Crystal; Symmetry; Case; Theory; Remark; Specific surface energy [J m⁻²]
Zn3SSe2; I-4m2; (100) facet, film 3.9 angstroms in thickness; PET-MAD-S 1.6 (machine-learned potential); -; 0.39
VNiGa; P63/mmc; (11-20) facet, film 4.1 angstroms in thickness; r2SCAN meta-GGA; -; 1.79
MoRh2; Pnma; (001) facet, film 16.4 angstroms in thickness; GGA-PBEsol; -; 3.21
Mg2NF; I41/amd; (110) surface, 7.4 Å film; GGA-PBEsol; -; 2.22
HfIrGe; P63mc; (11-20) facet, film 10.6 angstroms in thickness; optB88-vdW; doubtful: it includes the strain energy of another functional's geometry; 1.50
Rh2Pt; I4/mmm; (100) facet, film 4.1 angstroms in thickness; mBEEF; doubtful: it includes the strain energy of another functional's geometry; 2.23
TiAl8; I4/mmm; (001) facet, film 3.9 angstroms in thickness; GAM; doubtful: it includes the strain energy of another functional's geometry; 2.13
La4CuZn; P4/mmm; (110) facet, film 10.5 angstroms in thickness; GGA-PBEsol; -; 0.90